Computed values

Q: What does r2SCAN give for P substituting for Se in SrFe2OSe2 in Pmmn (1 in 8) (remark: not the ground state)?
A: The net spin magnetization integrated over the cell is 33 μB and the largest local magnetic moment (spin contribution) is 3.410 μB.

Task: estimate the r2SCAN result for Sb substituting for Ir (site 2 of 2) in FeIr3 in P4/mmm (1 in 24) (remark: doubtful).
Answer: net spin magnetization integrated over the cell 0.776 μB

Q: What does r2SCAN give for a neutral Al-site vacancy (V_Al) (site 1 of 5) in Al5InSb6 in P3m1, trigonal (48-site supercell) (remark: doubtful)?
A: The net spin magnetization integrated over the cell is 1.008 μB.

Task: estimate the PBEsol result for Cs-site Ba (Ba_Cs) (site 2 of 2) in As2Cl9Cs3 in P-3m1, trigonal (on 1 of 6 sublattice sites).
Answer: net spin magnetization integrated over the cell 1 μB and largest local magnetic moment (spin contribution) 0.364 μB

Q: What does r2SCAN give for neutral antisite Pt on the Ag sublattice (Pt_Ag) in AgPt2S3 in P-3m1, trigonal (36-site supercell) (remark: doubtful: the moment doesn't fit the electron count, so bands are partly filled on this k-mesh)?
A: The net spin magnetization integrated over the cell is 0.852 μB and the largest local magnetic moment (spin contribution) is 0.313 μB.

Task: estimate the mTASK result for Ca substituting for Ga in beta-GaS in P63/mmc (1 in 16).
Answer: net spin magnetization integrated over the cell 1 μB and largest local magnetic moment (spin contribution) 0.303 μB

Task: estimate the DD-r²SCANH result for O-site Br (Br_O) in B8 BaO (6.25% Br substitution) (remark: doubtful).
Answer: net spin magnetization integrated over the cell 0.250 μB and largest local magnetic moment (spin contribution) 0.004 μB

Task: estimate the r2SCAN result for Ge-site Sb (Sb_Ge) (site 1 of 2) in Ge2O8TiZr in Cmm2, orthorhombic (on 1 of 4 sublattice sites).
Answer: net spin magnetization integrated over the cell 1 μB and largest local magnetic moment (spin contribution) 0.488 μB

Task: estimate the HSE06 result for Mg-site In (In_Mg) in Cd3MgPo4 in I-42m, tetragonal (on 1 of 4 sublattice sites) (remark: doubtful).
Answer: net spin magnetization integrated over the cell 1 μB

Q: What does PBEsol give for Au substituting for W in WO3 in P-421m (12.5% Au) (remark: doubtful: the moment doesn't fit the electron count, so bands are partly filled on this k-mesh)?
A: The net spin magnetization integrated over the cell is 0.777 μB and the largest local magnetic moment (spin contribution) is 0.068 μB.

Task: estimate the r²SCAN+D3(BJ) result for Rh substituting for Ge in LiNbO3-type ZnGeO3 in R3c (12.5% Rh).
Answer: net spin magnetization integrated over the cell 1 μB and largest local magnetic moment (spin contribution) 0.543 μB

Task: estimate the r²SCAN+rVV10 result for Co-site Sb (Sb_Co) in B2CoO4 in C2/c, monoclinic (25% Sb substitution) (remark: not the ground state).
Answer: net spin magnetization integrated over the cell 8 μB and largest local magnetic moment (spin contribution) 2.509 μB